Calculated properties

- amorphous InGa3Zn2O8 with an amorphous HfO2 overlayer, O atom (bonded to 1 Ga at 1.79 Å and 2 Zn at 1.93 to 1.94 Å; 2.5 Å from the defect's centre; 0.5 Å into the amorphous InGa3Zn2O8 from the interface) at an O vacancy with added 2 F (charge 0; 2.4 Å into the amorphous InGa3Zn2O8 from the interface) in a stack: PBEsol ΔSCF on HSE06 geometries (remark: atoms' shifts narrowly missed their lab check; one small model of the interface) E_B(O 1s, with defect) − E_B(O 1s, same atom without defect) 0.38 eV, initial-state term of ΔE_B(O 1s) relative to the same atom in the defect-free model 0.26 eV, core-hole screening contribution to the O 1s shift with respect to the same atom in the absence of the defect 0.12 eV
- amorphous indium-gallium oxide (2:1 In:Ga), In atom (bonded to 5 O; 2.99 Å from the defect) at interstitial H (charge +1; as a hydroxyl; nearest metals Ga at 2.4 Å, Ga at 2.4 Å, Ga at 2.4 Å, In at 2.8 Å and In at 2.9 Å): DFT (r2SCAN) (remark: such values missed their lab check, which had only other elements; a learned potential made the glass) indium-115 quadrupolar coupling C_Q 330 MHz, EFG tensor asymmetry 0.71
- a-In–Ga–Zn–O with cation ratio In:Ga:Zn = 2:1:3, O atom (bonded to 1 In, 1 Ga and 1 Zn at 1.80 to 2.09 Å), non-defective cell, melt-quench realization 5: DFT (r2SCAN) (remark: such values missed their lab check; a learned potential made the glass) C_Q(¹⁷O) 5.00 MHz, EFG tensor asymmetry 0.17
- amorphous HfO2 with 6.7 F per nm², Cl atom (bonded to Si, and to Hf of the surface) of intact adsorbed SiMe3Cl, coverage 0.84 per nm²: r²SCAN on r²SCAN+rVV10 geometries (remark: one small patch, and a learned potential made the glass; the surface is metastable, as it has a lower form) ground-state partial charge on Cl from Bader analysis -0.77 e, Cl Bader charge (core-hole state, incl. hole charge) -0.01 e, ΔN_Bader of the adsorbate (core-hole state minus ground state, overestimates charge transfer) 0.10